Calculated properties

PBEsol ΔSCF on r2SCAN+rVV10 geometries predicts that a C atom (in C8H21HfN2; bonded to 3 H and C; one of 4 alike) of the adsorbed product of the step O-Hf(NEt2)3* → O-HfH(NEt2)2* + EtN=CHMe (earlier: Hf(NEt2)4 binds at O-H and loses NEt2 as HNEt2) on (101) face of alpha-cristobalite SiO₂ carrying 4.9 hydroxyls per square nanometre as single silanols (coverage 0.61 per nm²) (remark: not checked against measurements; the product may have lower forms) has a core-level C 1s binding-energy shift (relative to C bonded to 3 H and C in gaseous Hf(NEt2)4) of 0.07 eV.
DFT-HSE06 predicts that the point defect Nᵢ in alpha-aluminum oxide (charge 0, spin 1/2, about C1 symmetry) has a spin population summed over all Al atoms of 0.04 electrons, a spin population summed over all N atoms of 0.48 electrons and a spin population summed over all O atoms of 0.48 electrons.
DFT-r2SCAN gives vacancy-compensated Zn-doped Pca2₁ Hf₀.₅Zr₀.₅O₂, Zn on 3.12% of cation sites and vacancies on 1.56% of O sites ((001) film at +2% biaxial strain, one quasi-random Zr16Hf15ZnO63 cell, single domain, axis 1 the long one and 3 along the polarization as counted from fluorite) (remark: not checked against measurements) a C44 of 77 GPa, a C55 of 56 GPa and a C66 of 91 GPa.
rev-vdW-DF2 gives the cleavage reaction N₂H₄(a) → 2 NH₂(a) on the (CH₃)₃CN-covered Mo(110) facet (1.7 (CH₃)₃CN per square nanometre) (1.75 nm² cell) (remark: not checked against measurements) an energy change of the surface reaction, each species adsorbed on its own of -2.76 eV.
r2SCAN-D4//ωB97X-D3(BJ) gives the gas-phase dissociative ionization e⁻ + AlH(NEt2) → Al(NEt2)⁺ + H + 2 e⁻ (remark: not checked against measurements) a thermodynamic threshold (T = 0 K) of 9.34 eV.
RPBE on rescaled PBEsol geometries gives a free-standing 0.46 nm diameter [110] nanowire of CoAl [Pm-3m] (6 atoms per repeat, as Al3Co3) (remark: not checked against measurements; partly reconstructed from the ideal cut) a per-atom excess energy E_exc vs. bulk (0 K) of 1.458 eV atom⁻¹ and a surface excess energy based on nominal area at 0 K of 2.33 J/m^2.
DD-PBE0 predicts that chlorine incorporated in place of oxygen in an amorphous oxide of In, Ga and Zn in the atomic ratio 10:1:1 (at an O site originally bonded to Ga at 1.86 Å, In at 2.18 Å, In at 2.24 Å, In at 2.28 Å) (remark: a learned potential made the glass; not checked against measurements; one site in one model; includes a lasting rearrangement of the glass) has an O-vacancy filling reaction energy vs. ½Cl₂ (q_empty = 0, q_filled = +1, EF at CBM, favorable below zero) of -1.74 eV and an O-vacancy filling reaction energy vs. ½Cl₂ (q_empty = +2, q_filled = +1, EF at CBM, favorable below zero) of -1.95 eV.
PBEsol on rescaled r2SCAN geometries predicts that interstitial F in IrO2 [P42/mnm] (most stable site, F next to 2 Ir and 6 O, F taken from F2 gas) (remark: not checked against measurements) has a dissolution energy neglecting zero-point vibrations of 1.84 eV and an impurity solution energy after r2SCAN zero-point correction of 1.88 eV.
ωB97M-V//r2SCAN+rVV10 gives tricarbonyl(1,3-cyclohexadiene)ruthenium adsorbed on Si(100)-(2×1), with one OH and one H on each dimer, and every OH on the same side of the row (coverage 0.85 per nm², intact) (remark: not checked against measurements) an adsorbate binding energy Eb (more negative = stronger binding) of -0.67 eV.
r2SCAN on r2SCAN+rVV10 geometries gives an S atom (bonded to 2 H, and to 2 Rh of the surface) of intact adsorbed H2S on bare (111)-oriented rhodium surface (coverage 1.01 per nm²) (remark: at best metastable, as a reacted form is lower) a net Bader charge of the sulfur atom in the ground state of 0.08 e, a Q_Bader of S (final state, incl. core-hole charge) of -0.22 e and a core-hole-induced increase in the adsorbate's Bader electron count (overestimates CT) of 0.84.
DFT-PBEsol predicts that RuAl [Pm-3m] (in tension along [211], other stresses relaxed) has a true tensile stress at 1% strain of 2.91 GPa, a true tensile stress at 2.5% strain of 6.92 GPa, a true tensile stress at 5% strain of 12.7 GPa, a true tensile stress at 7.5% strain of 17.4 GPa, a true tensile stress at 10% strain of 21.0 GPa and a true tensile stress at 12.5% strain of 23.7 GPa.
rev-vdW-DF2 gives Pd-for-Pt substitution in a freestanding 1T-phase PtS₂ monolayer a thermodynamically stable charge state with the Fermi level at mid-gap of 0.00 e.